[HSE06+D3] Rh2Si in Pnma: spin magnetic moment of Rh = 0.25 μB
[DFT-r2SCAN] HfRh in Pm-3m: spin magnetic moment of Rh = 0.00 μB
[r2SCANh] Heusler Rh2MnSn: spin magnetic moment of Rh = 0.52 μB, spin magnetic moment of Mn = 4.15 μB
[DFT-r2SCAN] Rh2FeSn in I4/mmm: spin magnetic moment of Rh = 0.43 μB, spin magnetic moment of Fe = 3.38 μB
[PBE+D3] Heusler Rh2MnGe: spin magnetic moment of Rh = 0.00 μB, spin magnetic moment of Mn = 3.48 μB
[DFT-PBE] CsCl-type HoRh (remark: 4f moments left out): spin magnetic moment of Rh = 0.00 μB